LaBa3BC25F5 (P1)
functional: DFT-r2SCAN
magnetization M: 0.00 μB/atom

BaPaN2 (barium protactinium nitride) (P63/mmc)
functional: r²SCAN+rVV10
magnetization M: 0.00 μB/atom

Nb4In2C3 (niobium indium carbide) (P-3m1)
functional: r²SCAN+rVV10
magnetization M: 0.00 μB/atom

LiPt5Cu3 intermetallic (P-3m1)
functional: DFT-PBEsol
magnetization M: 0.00 μB/atom

Li5Zr6PtCu24 (P-4m2)
functional: DFT-PBEsol
magnetization M: 0.00 μB/atom

La37Ga36 (Immm)
functional: r²SCAN+rVV10
remark: the magnetic order is undecided
magnetization M: 0.07 μB/atom

Hf2TeSe3 (P-3m1)
functional: r²SCAN+rVV10
magnetization M: 0.00 μB/atom

Li7NiSn3 intermetallic (R3m)
functional: DFT-r2SCAN
magnetization M: 0.00 μB/atom

Mo7Si15BPO48 (P1)
functional: r²SCAN+U
remark: the magnetic order is undecided
magnetization M: 0.00 μB/atom

PtTl2 intermetallic (P63/mmc)
functional: DFT-r2SCAN
magnetization M: 0.00 μB/atom

LaNiO3 (lanthanum nickel oxide) (R-3c)
functional: DFT-r2SCAN
magnetization M: 0.20 μB/atom

Th2GaSiSe2 (Immm)
functional: DFT-r2SCAN
magnetization M: 0.00 μB/atom

MoTeF10 (P21)
functional: r²SCAN+rVV10
magnetization M: 0.00 μB/atom

Zr6CuBi6S19Cl5 (P21/m)
functional: r²SCAN+rVV10
magnetization M: 0.00 μB/atom

Ni2KSi2F (I4/mmm)
functional: DFT-r2SCAN
magnetization M: 0.00 μB/atom

Ni6Sm4Si6I (P-4m2)
functional: DFT-r2SCAN
remark: 4f moments left out
magnetization M: 0.00 μB/atom

ZrRhGe (Pnma)
functional: DFT-r2SCAN
magnetization M: 0.00 μB/atom

BeGe2O5 (Pnnm)
functional: DFT-r2SCAN
magnetization M: 0.00 μB/atom

Ni2GeSi3 (P4/nmm)
functional: DFT-r2SCAN
magnetization M: 0.00 μB/atom

V21C20H (C2/m)
functional: DFT-r2SCAN
magnetization M: 0.00 μB/atom

MgThO3 (Pnma)
functional: DFT-r2SCAN
magnetization M: 0.00 μB/atom

Pd2Zn11 (I-43m)
functional: DFT-r2SCAN
magnetization M: 0.00 μB/atom

Sr2ZnN2 (strontium zinc nitride) (I4/mmm)
functional: r²SCAN+rVV10
magnetization M: 0.00 μB/atom

Al6In8Ba3Si6O35F2 (C2)
functional: DFT-r2SCAN
magnetization M: 0.00 μB/atom

Pb17PtZr6Ti12O54 (Pm)
functional: DFT-r2SCAN
magnetization M: 0.00 μB/atom

Ba2Ru3Ga8 (C2/m)
functional: SCAN
magnetization M: 0.00 μB/atom

Li2Cd3SnP4 (lithium cadmium tin phosphide) (I-42m)
functional: r²SCAN+rVV10
magnetization M: 0.00 μB/atom

tetragonal Tm2Ge2O7
functional: DFT-r2SCAN
remark: 4f moments left out
magnetization M: 0.00 μB/atom

Ta3SbO9 (P21/m)
functional: DFT-HSE06
magnetization M: 0.00 μB/atom

AlPt8PdCo4Fe2 (P4/mmm)
functional: DFT-r2SCAN
remark: the magnetic order is undecided
magnetization M: 1.08 μB/atom

Cu3ZnAl2 intermetallic (P-3m1)
functional: DFT-r2SCAN
magnetization M: 0.00 μB/atom

Th4Ru3 intermetallic (I-43d)
functional: DFT-r2SCAN
magnetization M: 0.00 μB/atom